{"compound": "gaseous InMe2(SH)", "system": "name: dimethyl(sulfanyl)indium", "method": "binary-encounter-Bethe (BEB) theory on G0W0 levels//ωB97X-D3(BJ)", "remark": "not checked against measurements", "⟨σ_ion v⟩ for Maxwellian electrons at kT_e = 2 eV [m³/s]": 5.9e-16, "⟨σ_ion v⟩ for Maxwellian electrons at kT_e = 3 eV [m³/s]": 4.3e-15, "⟨σ_ion v⟩ for Maxwellian electrons at kT_e = 5 eV [m³/s]": 2.5e-14, "⟨σ_ion v⟩ for Maxwellian electrons at kT_e = 10 eV [m³/s]": 1.2e-13}
{"compound": "H-terminated AlN(0001)-(2×2) with N adatoms", "system": "reaction Al(CH3)3(g) + H* → Al(CH3)2* + CH4(g) (exchange with a surface group; the molecule's C atom bonds to the surface group's H atom, and the rest of the molecule stays on the surface) at a surface N adatom, surface supercell of 1.00 nm²", "method": "RPBE//r2SCAN+rVV10", "remark": "not checked against measurements", "activation barrier, largest rise from a minimum to a saddle [eV]": 1.47}
{"compound": "HCl-dosed β-Si3N4(0001) with 6.0 nm⁻² OH and 6.0 nm⁻² NH, at HCl coverage 0.7 nm⁻²", "system": "cell area 1.50 nm²", "method": "RPBE//r2SCAN+rVV10", "remark": "the starting surface has a lower form", "surface-modification-induced change in vacuum level relative to the electrostatic potential at the slab center [eV]": 0.44}
{"compound": "F-covered monoclinic ZrO2(-111), 18.0 F atoms/nm²", "system": "reaction Zr(acac)2* + 2 F* → Zr vacancy + ZrF2(acac)2(g) at a top Zr atom (originally bonded to 6 F; already out on the surface, 6.4 Å from its lattice site), reconstructed surface, 1.33 nm² cell", "method": "RPBE//r2SCAN+rVV10", "remark": "not checked against measurements; the last uptake includes an O atom's return to its site; the surface has many rebuilt forms, and lower ones may exist; the surface is metastable, as it has a lower form", "desorption energy (E_des) of the etch product [eV]": 0.49}
{"compound": "α-Al2O3", "system": "La–Cu defect pair (La(Al)–Cu(i)), charge state 0, total spin 1/2, approximate point group C1", "method": "HSE06", "remark": "this charge is never the stable one", "sum of Al atomic spin populations [electrons]": 0.23, "sum of Cu atomic spin populations [electrons]": 0.28, "sum of La atomic spin populations [electrons]": 0.08, "sum of O atomic spin populations [electrons]": 0.41}
{"compound": "gaseous ZrCl4(NH3)", "system": "name: amminetetrachlorozirconium", "method": "G0W0@ωB97X-D3(BJ)//ωB97X-D3(BJ)", "remark": "not checked against measurements", "EB of occupied level 13 (numbered from the HOMO, degenerate levels grouped) [eV]": 29.7, "EB of occupied level 14 (numbered from the HOMO, degenerate levels grouped) [eV]": 38.6}
{"compound": "amorphous SiBCN with 8 at.% H (Si28B24N54C8H10 model)", "system": "reaction B-N + CH3OH → B-OCH3 + H-N of one molecule with one B-N bond, arithmetic mean across 3 typical bonds", "method": "rev-vdW-DF2 on r2SCAN+rVV10 geometries", "remark": "the same calculation in r2SCAN+rVV10 missed its lab check on reaction energies; the glass is a bond-switching model; this glass's gap and easiest reactions may be those of defects; many such bonds gave no path; at some sites the attacked bond doesn't fully break", "ΔrE relative to the infinitely separated molecule and glass, negative if exoergic [eV]": 0.04}
{"compound": "the reaction Rh(acac)(cod)* → Rh(cyclo[CH2CH2CHCHCH2CHCHCH])(acac)* + H* on Rh(111) precovered with 15.9 Zn per nm²", "system": "1.57 nm² cell, acac: acetylacetonate, cod: 1,5-cyclooctadiene", "method": "harmonic transition-state theory on r2SCAN+rVV10//rev-vdW-DF2", "remark": "the same calculation in rev-vdW-DF2 missed its lab check on clean surfaces' barriers; the slab's lower magnetic state isn't used; may be too fast, as any rise to the separated fragments isn't counted", "base-10 logarithm of the forward reaction rate constant in s⁻¹ at 200 °C": -0.1, "base-10 logarithm of the forward reaction rate constant in s⁻¹ at 300 °C": 2.2, "base-10 logarithm of the forward reaction rate constant in s⁻¹ at 400 °C": 3.9, "reactive sticking coefficient at 300 °C (log10)": -7.1}
{"compound": "InP", "system": "substitutional Na on the In site, N↑ − N↓ equivalent to 1 μB at q = -1 and 0 μB at q = -2", "method": "r2SCAN + one-dimensional multiphonon theory with HSE06 coupling", "remark": "from an extrapolated curve; near or past the s-wave limit, so it only shows fast capture; such values missed their lab check badly, and real capture can be far faster", "σp(T = 300 K) for direct multiphonon capture of a hole at a defect of charge -2 [cm²]": 2.3e-14}
{"compound": "MoC", "space_group": "P-6m2", "system": "Cd hopping between interstitial positions", "method": "RPBE on r2SCAN geometries", "remark": "not checked against measurements", "in-plane migration barrier, (001) plane [eV]": 1.70, "upper bound on the migration barrier for three-dimensional diffusion [eV]": 3.45, "solution energy at the highest saddle point, relative to bulk Cd [eV]": 13.72, "E_int − E_min, with E_int for the true interstitial and E_min for the lowest-energy form, on a host site [eV]": 1.58, "activation energy for migration as a true interstitial, with no stop on a host atom's site [eV]": 3.09}
{"compound": "a shorted capacitor of wurtzite AlN (0001) between Pt(111) electrodes", "system": "8 cation planes thick, fcc Pt strained to fit the film, single domain, with 1/3 O added for each outermost cation at its top interface", "method": "TASK on r2SCAN+rVV10 geometries", "remark": "not checked against measurements; an electrode reconstructed; an interface reacted; such voltages were far off in lab checks, mostly with the wrong sign", "built-in potential difference at zero D field (electron SBH, top minus bottom) [V]": -0.83}
{"compound": "rutile SnO2", "space_group": "P42/mnm", "system": "Al on Sn's site next to In on Sn's site, in its lowest form at each charge", "method": "HSE06", "remark": "the pair may not be bound; not checked against measurements", "V_rel (q = -2, EF = VBM) [Å^3]": -2.2, "relaxation volume in charge state -2 with the Fermi level at the conduction band minimum [Å^3]": -19.8, "sensitivity of the defect formation energy to biaxial tensile strain in the (001) plane, charge state -2, electron chemical potential at the VBM [meV/%]": 4, "strain coefficient of the formation energy for uniaxial stress along [100], tension positive, charge state q = -2, EF = VBM [meV/%]": 1}
{"compound": "SiHCl3 + GeH2 → GeH3SiCl3 (insertion, gas phase)", "method": "transition-state theory with Eckart tunneling on r2SCAN-D4//ωB97X-D3(BJ)", "remark": "the same calculation in ωB97M-V missed its lab check on rates; a lower saddle may exist; overstated, as the saddle lies below the reactants; may be far slower at low pressure", "base-10 logarithm of the limiting high-pressure rate constant k∞ in cm³ molecule⁻¹ s⁻¹ at 100 °C": -9.7, "base-10 logarithm of the limiting high-pressure rate constant k∞ in cm³ molecule⁻¹ s⁻¹ at 200 °C": -10.2, "base-10 logarithm of the limiting high-pressure rate constant k∞ in cm³ molecule⁻¹ s⁻¹ at 300 °C": -10.7, "base-10 logarithm of the limiting high-pressure rate constant k∞ in cm³ molecule⁻¹ s⁻¹ at 400 °C": -11.1}
{"compound": "the reaction SiCl4* → SiCl3* + Cl* on Ni-terminated δ-Ni2Si(100) (axes b < a < c) precovered with 2.9 PF3 per nm²", "system": "1.05 nm² cell", "method": "rev-vdW-DF2", "remark": "the layer rearranges into a higher form than its reference, and a lower one may exist; the saddle is mainly another motion than the bond's breaking", "d(Si–Cl) at the transition state for the bond being cleaved [angstrom]": 2.09, "ν‡ (magnitude of the imaginary frequency, fixed slab) [1/cm]": 72, "net atomic Bader charges summed over the adsorbate in the transition state [e]": -0.07, "zero-point energy correction to the forward activation energy [eV]": -0.02}
{"compound": "the reaction CHNH* → CNH* + H* on Al/Ru-terminated RuAl(110)", "method": "harmonic transition-state theory on optB88-vdW//rev-vdW-DF2", "remark": "the same calculation in rev-vdW-DF2 missed its lab check on barriers", "base-10 logarithm of the forward reaction rate constant in s⁻¹ at 200 °C": 7.2, "base-10 logarithm of the forward reaction rate constant in s⁻¹ at 300 °C": 8.6, "base-10 logarithm of the forward reaction rate constant in s⁻¹ at 400 °C": 9.5, "log10 kb (s⁻¹ per site, unit coverages) at 300 °C": 6.6}
{"compound": "GaN", "system": "Mg–vacancy defect pair (Mg(Ga)–V(Ga)), N↑ − N↓ equivalent to 2 μB at q = -2 and 1 μB at q = -3", "method": "DD-r2SCAN + one-dimensional multiphonon theory with HSE06 coupling", "remark": "the pair isn't bound at some charges; such values missed their lab check badly, and real capture can be far faster", "σn(T = 300 K) for direct multiphonon capture of an electron at a defect of charge -2 [cm²]": 3.3e-21}
{"compound": "cubic ZnS", "system": "Mn hopping between interstitial positions, path: the lowest for long-range travel, charge +2", "method": "r2SCAN", "remark": "not checked against measurements", "minimum eigenvalue of ΔPij = Pij(saddle) − ⟨Pij(ground state)⟩, averaged over orientations, P being the elastic dipole tensor (positive for expansion) [eV]": -1.6, "intermediate principal value of the saddle-point elastic dipole tensor relative to the orientation-averaged ground state (positive = expansive) [eV]": 2.0, "highest principal value of the activation elastic dipole tensor (saddle point minus orientation-averaged ground state, positive for expansion) [eV]": 2.0}
{"compound": "amorphous Nb2O5", "system": "reaction Nb-O + HCl → Nb-Cl + H-O of one molecule with one Nb-O bond, at one 1.94 Å bond picked as typical, with the attacked Nb bonded to 7 O, and the leaving O to 2 Nb at an angle of 166° to the bond", "method": "PBE0-D3(BJ) on r2SCAN+rVV10 geometries", "remark": "a learned potential made the glass", "calculated zone-center band gap of the bare supercell before adding the molecule [eV]": 4.86}
{"compound": "O diffusion along the coincidence interface of Ru(0001) with TiN(001)", "system": "matched at 16:11 surface cells, rotated by 4.3°, TiN strained by 3.1% and -0.2%", "method": "PBEsol", "remark": "the same calculation in r2SCAN missed its lab check; an idealized interface", "Q ∥ [2-1-10] (incl. any defect formation) [eV]": 1.86, "Q ∥ [01-10] (incl. any defect formation) [eV]": 1.86, "change in diffusion activation energy from bulk to boundary (direction of lowest activation energy) [eV]": 0.82, "minimum Qgb plus segregation energy, relative to lattice diffusion [eV]": -1.44}
{"compound": "gaseous AlFCl", "system": "name: chlorofluoroaluminium", "method": "binary-encounter-Bethe (BEB) theory on Hartree-Fock orbitals with an ωB97M-V threshold", "remark": "this method missed its lab check", "maximum total electron ionization cross section σ_max [Å²]": 6.66}
{"compound": "H(ads) on CoSi2(111) (Si termination, N precoverage 5.4 nm⁻²)", "system": "A = 1.12 nm²", "method": "optB88-vdW//rev-vdW-DF2", "remark": "the same calculation in rev-vdW-DF2 missed its lab check on clean surfaces; the surface itself rearranges; the layer rearranges into a lower form than its reference; may include a further rebuilding of the surface; the layer is metastable", "formation energy with H2(g) as the reference state [eV]": -0.16, "coverage-induced change in adsorption energy from the clean surface (positive if weaker) [eV]": 0.15}
{"compound": "Li-Ga co-doped h-BN-like ZnO (25% Li, 25% Ga of cation sites), constrained to be planar", "system": "fully relaxed, single Zn24Li12Ga12O48 SQS", "method": "HSE06 on r2SCAN+rVV10 geometries", "remark": "this method missed its lab check", "calculated energy band gap (counting any defect levels) [eV]": 2.05}
{"compound": "atomic H on the Al-terminated θ-CuAl2(001) surface", "system": "H at its most stable site, 1.4 atoms/nm²", "method": "rev-vdW-DF2", "remark": "this method missed its lab check on pure metals", "adsorption energy of H relative to ½ H2(g) (negative = exothermic) [eV]": -0.06}
{"compound": "TiN", "space_group": "Fm-3m", "system": "Y diffusion by exchange with a vacancy, substituting for Ti, as a complex with a vacant Ti site", "method": "r2SCAN", "remark": "this method missed its lab check", "activation energy for diffusion with a frozen-in vacancy concentration [eV]": 3.55}
{"compound": "amorphous indium zinc oxide with an atomic In:Zn ratio of 1:3", "system": "O atom (neighbours Zn at 1.92 Å (which has 4 O), Zn at 1.94 Å (5 O), In at 2.12 Å (5 O), In at 2.23 Å (6 O)), quenched structure 7, no defects, broadening of 1 eV, energy axis shifted so the ZnO peak matches experiment", "method": "r2SCAN with half a core hole", "remark": "not checked against measurements; a learned potential made the glass", "O K-edge σ_abs at peak 1 of 2 [Mb]": 1.03, "σ_peak (O K-edge, 2nd of 2 peaks) [Mb]": 1.13}
{"compound": "the reaction SiH2Br2* → SiH2Br* + Br* on Mo/Si-terminated tetragonal MoSi2(110)", "method": "rev-vdW-DF2", "remark": "it probably has a faster way to split; the saddle is mainly another motion than the bond's breaking", "d(Br–Si) at the transition state for the bond being cleaved [angstrom]": 3.57, "ν‡ (magnitude of the imaginary frequency, fixed slab) [1/cm]": 26, "net atomic Bader charges summed over the adsorbate in the transition state [e]": -0.83, "zero-point energy correction to the forward activation energy [eV]": 0.02}
{"compound": "fluorinated (-111) surface of monoclinic HfO2 with 18.3 F atoms per nm²", "system": "surface Hf atom (bonded to 4 O and 4 F; 2.4 Å below the adsorbate-free surface's top heavy atom) beside reacted AlHMe2 (split into CH3Al (on F) and CH4 (with no bond to the surface)), adsorbed at a surface density of 0.76 × 10¹⁴ per cm²", "method": "PBEsol ΔSCF on r2SCAN+rVV10 geometries", "remark": "its lab check passed, but had no case like this; the surface is metastable, as it has a lower form; its calibration, in a metal, may not carry over; other products may be lower; less sure, as electrons probably drifted into a level that the hole pulls down; less sure for a transition metal in a compound", "Hf 4f7/2 binding energy (referenced to the vacuum level of the adsorbate-free surface, calibrated to one measured line) [eV]": 22.67}
{"compound": "bare Ge(100) in the p(2×2) buckled-dimer reconstruction", "system": "N atom (in NH2; bonded to 2 H, and to Ge of the surface) of the adsorbed product of the step NH3 → NH2* + H* (NH3 dissociates at a bond to H), adsorbed at a surface density of 0.78 × 10¹⁴ per cm²", "method": "HSE06 ΔSCF on r2SCAN+rVV10 geometries", "remark": "not checked against measurements; the product may have lower forms", "ΔBE(N 1s) vs. gas-phase NH3 (reference N bonded to 3 H) [eV]": -2.99}
{"compound": "a-In–Ga–Zn–O with cation ratio In:Ga:Zn = 1:3:2", "system": "In atom (bonded to 6 O; 2.04 Å from the defect) at an O vacancy (charge +2; the missing O was bonded to 1 In, 2 Ga and 1 Zn; nearest metals In at 2.0 Å, Ga at 2.3 Å, Zn at 2.4 Å, Ga at 2.4 Å and In at 2.7 Å)", "method": "r2SCAN", "remark": "such values missed their lab check, which had only other elements; a learned potential made the glass; includes a lasting rearrangement of the glass", "nuclear quadrupole interaction constant C_Q(¹¹⁵In) [MHz]": 252, "electric-field-gradient (EFG) asymmetry η": 0.65}
{"compound": "lone tin adatom on suspended monolayer 1H-MoSe2 with one oxygen dopant replacing an Se atom of the upper face", "system": "where the adatom comes to rest after approaching the upper face", "method": "r2SCAN+rVV10", "remark": "this method missed its lab check", "height above the mid-plane of the sheet [angstrom]": 3.30}
{"compound": "reactant complex (RC) for the ligand-exchange reaction HfH(CH3O)3 + AlH3 → HfH2(CH3O)2 + AlH2(CH3O) in the gas phase", "system": "singlet state", "method": "ωB97X-D3(BJ)", "entropy relative to the separated reactants at 298 K and 1 bar [J/(mol K)]": -139.8, "Hf···Al separation in the additional bonding contact between the reactants [angstrom]": 2.92, "Hf–Al Mayer BO (additional inter-reactant bond)": 0.37, "H···Al separation in the additional bonding contact between the reactants [angstrom]": 1.68, "H–Al Mayer BO (additional inter-reactant bond)": 0.56, "Σq_Hirshfeld (atoms of reactant 1) [e]": 0.12}
{"compound": "single layer of NbOI2-type TiOCl2", "system": "relaxed from a polar initial structure", "method": "LDA", "remark": "not checked against measurements", "cell length along the metal-oxygen chain axis [angstrom]": 3.698, "halogen-bridged lattice constant [angstrom]": 6.816, "vertical centre-to-centre distance between the highest and lowest atoms [angstrom]": 3.33, "metal pairing distortion, long minus short metal–metal distance across the halide bridges [angstrom]": 0.000, "in-plane component of the 2D polarization [pC/m]": 191, "Z_eff per metal atom over its polar displacement [e]": 9.9}